crystal, system, theory, remark, isotropic ¹¹⁵In hyperfine coupling [MHz], principal ¹¹⁵In hyperfine value (smallest in size) [MHz], principal ¹¹⁵In hyperfine value (middle in size) [MHz], principal ¹¹⁵In hyperfine value (largest in size) [MHz]
a-InGaZnO (In:Ga:Zn = 1:4:1), "In atom (neighbours O at 2.12, 2.12, 2.50, 2.58 and 2.65 Å; H at 2.02 Å; nearest metal Ga at 3.03 Å; 1.86 Å from the defect) with the most spin in its sphere at an O vacancy holding one H (charge 0; as H on metal; the missing O was bonded to 1 In, 1 Ga and 1 Zn; nearest metals In at 1.9 Å, Ga at 1.9 Å, Zn at 2.3 Å, Ga at 3.5 Å and Ga at 3.7 Å)", r2SCAN, not checked against measurements; a learned potential made the glass; it may ionize in a larger cell; this method's Ga and In couplings were 30 to 70% too small in two measured radicals; the isotropic part lacks core polarization; this form is never the stable one in HSE06, 5587, 5555, 5557, 5649